[r2SCAN+rVV10] rhombohedral Ca3Lu4O9 (space group R3): net moment = 0.00 μB per atom
[DFT (r2SCAN)] KGdW2O8 (space group C2/c) (remark: the magnetic order is undecided): net moment = 0.00 μB per atom
[DFT (r2SCAN)] CaBe2Ge2-type ThNi2P2: net moment = 0.00 μB per atom
[PBE0] triclinic Lu17Al6MoO36 (space group P1) (remark: the magnetic order is undecided): net moment = 0.05 μB per atom
[DFT (r2SCAN)] rhombohedral RbTbO2 (space group R-3m) (remark: 4f moments left out): net moment = 0.00 μB per atom
[r2SCAN+U] Mg4Mn5Te3O18 (space group C2/c): net moment = 0.00 μB per atom
[DFT (r2SCAN)] orthorhombic Zr4PS5 (space group F222): net moment = 0.00 μB per atom
[DFT (r2SCAN)] MgF2 (space group Pbcn): net moment = 0.00 μB per atom
[DFT (r2SCAN)] orthorhombic HfZn (space group Pnma): net moment = 0.00 μB per atom
[DFT (r2SCAN)] tetragonal Cu3Be (space group P4/mmm): net moment = 0.00 μB per atom
[DFT (r2SCAN)] tetragonal CrRh4Pt4 (space group I4/mmm): net moment = 0.04 μB per atom
[hybrid DFT (HSE06)] orthorhombic IrSbS (space group Pca2_1): net moment = 0.00 μB per atom